First-principles data

When Li1 Mn2 Pd3 (P4/mmm) is calculated with DFT (r2SCAN), the maximum local magnetic moment is 4.13 μB, the μ_0M is 0.00 T, the spin polarization ratio at the Fermi energy (absolute value) is 0.00 % and the min(E_non-FM) − E_FM is -73 meV per magnetic atom.

We ran r²SCAN+rVV10 on Cu3 S3 V1 (P4₂/mnm) and found that its maximum local magnetic moment is 1.17 μB, its μ_0M is 0.00 T, its spin polarization ratio at the Fermi energy (absolute value) is 0.00 % and its min(E_non-FM) − E_FM is -70 meV per magnetic atom.

When F4 Rh3 (P3) is calculated with DFT (r2SCAN) (remark: the magnetic order is undecided), the maximum local magnetic moment is 0.42 μB, the μ_0M is 0.03 T and the spin polarization ratio at the Fermi energy (absolute value) is 2 %.

We ran hybrid DFT (HSE06) on LaCu3AlTc3O12 (R-3) and found that its maximum local magnetic moment is 1.70 μB and its μ_0M is 0.34 T.

When Ba1 Ni2 O6 Si1 (P6̄c2) is calculated with r²SCAN+U, the maximum local magnetic moment is 1.62 μB, the μ_0M is 0.00 T and the min(E_non-FM) − E_FM is -6 meV per magnetic atom.

We ran hybrid DFT (HSE06) on ScOsO4 (I-4m2) and found that its maximum local magnetic moment is 1.33 μB and its μ_0M is 0.00 T.

When Bi2 Ca1 Cr2 (I4/mmm) is calculated with DFT (r2SCAN), the maximum local magnetic moment is 3.53 μB, the μ_0M is 0.03 T, the spin polarization ratio at the Fermi energy (absolute value) is 45 % and the min(E_non-FM) − E_FM is -290 meV per magnetic atom.

We ran r²SCAN+U on Co3AuO6 (P21/c) and found that its maximum local magnetic moment is 1.87 μB, its μ_0M is 0.46 T and its min(E_non-FM) − E_FM is 10 meV per magnetic atom.